1. rhombohedral Be8Pt2LuLi [R3m, no. 160]: DFT (r2SCAN) mass density 8.43 g/cc, decomposition energy ΔE_d (compound minus competing phases) 12 meV/atom, atomisation energy per atom 4.47 eV atom⁻¹
2. orthorhombic InAu2Ag3 [Pmmm, no. 47]: DFT (r2SCAN) net spin moment 0.00 μB/atom
3. monoclinic Ga2MgSi2As4 [C2/m, no. 12]: hybrid DFT (HSE06) calculated direct gap E_g^dir 1.39 eV
4. tetragonal FeMnAs [P4/nmm, no. 129]: DFT (r2SCAN) mass density 7.03 g/cc, decomposition energy ΔE_d (compound minus competing phases) 4 meV/atom, atomisation energy per atom 3.88 eV atom⁻¹, N(E_F) 0.34 per eV per atom